{"compound": "intermetallic Ca3Y2ScPt6", "space_group": "C2", "method": "SevenNet-l3i5 (machine-learned potential)", "bulk modulus [GPa]": 91}
{"compound": "hafnium thorium chloride HfThCl8", "space_group": "I-4m2", "method": "PET-OMat-S (machine-learned potential)", "bulk modulus [GPa]": 35}
{"compound": "intermetallic CrMn2Pt", "space_group": "P4/mmm", "method": "PET-OMat-S (machine-learned potential)", "bulk modulus [GPa]": 120}
{"compound": "indium aluminum phosphide InAl6P7", "space_group": "Imm2", "method": "DFT-PBEsol", "bulk modulus [GPa]": 84}
{"compound": "intermetallic Mo4AlPt3", "space_group": "Amm2", "method": "DFT-PBEsol", "bulk modulus [GPa]": 268}
{"compound": "indium gallium aluminum antimonide In3GaAl2Sb6", "space_group": "Cm", "method": "MACE-MPA-0 (machine-learned potential)", "bulk modulus [GPa]": 45}
{"compound": "barium cadmium oxide BaCdO2", "space_group": "R-3m", "method": "DFT-PBEsol", "bulk modulus [GPa]": 100}
{"compound": "hafnium zinc nitride Hf2ZnN", "space_group": "R-3m", "method": "DFT-PBEsol", "bulk modulus [GPa]": 153}
{"compound": "intermetallic Hf2WAl3", "space_group": "R-3m", "method": "DFT-HSE06", "bulk modulus [GPa]": 154}
{"compound": "indium(III) arsenate", "space_group": "I41/a", "method": "MACE-MPA-0 (machine-learned potential)", "bulk modulus [GPa]": 142}
{"compound": "yttrium rhodium phosphide YRhP", "space_group": "P-62m", "method": "PET-OMat-S (machine-learned potential)", "bulk modulus [GPa]": 132}
{"compound": "Ba2P", "space_group": "I4/mmm", "method": "DFT-PBEsol", "bulk modulus [GPa]": 31}
{"compound": "SrAl4", "space_group": "I4/mmm", "method": "PET-OMAD-S (machine-learned potential)", "bulk modulus [GPa]": 51}
{"compound": "vanadium titanium carbide V4TiC4", "space_group": "I4/m", "method": "DFT-PBEsol", "bulk modulus [GPa]": 246}
{"compound": "TiMoAl2", "space_group": "Imm2", "method": "DFT-PBEsol", "bulk modulus [GPa]": 147}
{"compound": "niobium titanium molybdenum silicide NbTiMo2Si4", "space_group": "Pm", "method": "DFT-PBEsol", "bulk modulus [GPa]": 200}